1. CdSn₄Te₅ [I4, tetragonal], (110) surface plane, slab thickness = 20.9 Å: TASK ionisation energy 4.21 eV
2. Ni₂Au₂In [C2/c, monoclinic], Sn_In, substituted fraction x = 1/6: PBEsol density of electronic states g(E) within roughly 0.4 eV on either side of the Fermi level 0.668 states/eV per atom
3. Rb₆BiAsS₈ [P4̄3m, cubic]: HSE06 conduction-band effective mass 0.87 mₑ
4. Sn₂SO₃ [R3̄m, rhombohedral]: r2SCAN polycrystalline shear wave velocity 3.081 km/s, θ_D from elastic constants 399.7 K